* pristine W(110), reaction [C4H9S]* + MoO2(acac)2 → acac* + [C4H9S]MoO2(acac) (MoO2(acac)2 = bis(acetylacetonato)dioxomolybdenum) at a full inhibitor layer of butanethiol (bound by BuSH → C4H9S* + ½ H2; 6.1 per nm²), less one molecule per cell,, 1.48 nm² supercell, gas pressure 10 Pa: transition-state theory on rev-vdW-DF2//r2SCAN+rVV10 (remark: not checked against measurements; from a constrained structure, not a true saddle; its electronic state is in doubt; the final products' energy is unknown; the reference layer relaxed to a lower form; with estimated vibrations) log10 of the net rate per site in s⁻¹, ignoring competing reactions (150 °C) -44.4, log10 of the net rate per site in s⁻¹, ignoring competing reactions (250 °C) -37.1, log10 of the net rate per site in s⁻¹, ignoring competing reactions (350 °C) -32.1
* pristine Ru(0001), reaction [C6H5FN]* + Ru(tmm)(CO)3 → [C6H5FN]Ru(tmm)(CO)2* + CO (Ru(tmm)(CO)3 = tricarbonyl(trimethylenemethane)ruthenium) at a full inhibitor layer of FC6H4NH2 (bound by FC6H4NH2 → C6H5NF* + ½ H2; 2.5 per nm²), less one molecule per cell,, 1.57 nm² supercell, gas pressure 10 Pa: transition-state theory on rev-vdW-DF2//r2SCAN+rVV10 (remark: not checked against measurements; from a constrained structure, not a true saddle; with estimated vibrations) log10 of the rate constant of the reaction from the adsorbed state in s⁻¹ (250 °C) 2.8
* methylated amorphous SiO2 (a model of SiOCH), with 2.8 Si-CH3 and 1.4 OH per nm², carrying the product of O-H* + CoCp(CO)2 → O-Co(CO)2* + CpH, reaction Co(CO)2* + H2 → CoH(CO)2* + H* (with that H on an atom that held the fragment), simulation cell cross-section 1.45 nm²: optB88-vdW//r2SCAN+rVV10 (remark: not checked against measurements; a structure isn't fully relaxed; one patch of a glass that a learned potential made; the slab may have a lower form) transition-state energy (relative to the separated reactants) 0.39 eV, reaction energy (from the separated reactants to the adsorbed products) -0.15 eV
* TiN(111), with a full layer of O in the places of the next N, and H on one O in three, carrying the product of O-H* + MoOF4 → O-MoOF3* + HF, reaction MoOF3* + H2 → MoHF3(OH)*, 0.93 nm² cell: r2SCAN+rVV10 H-O distance at the transition state (a bond that the reaction forms) 1.16 Å, Mo-H distance at the transition state (a bond that the reaction forms) 1.82 Å, H-H distance at the transition state (a bond that the reaction breaks) 1.16 Å, lower bound on the transition state's imaginary frequency 1288 cm-1